- amorphous Hf0.59La0.41O1.113N0.455: r2SCAN+rVV10 (remark: a learned potential made the glass) isochoric specific heat capacity from harmonic phonons at 500 K 0.313 kJ/(kg K), isochoric specific heat capacity from harmonic phonons at 600 K 0.322 kJ/(kg K)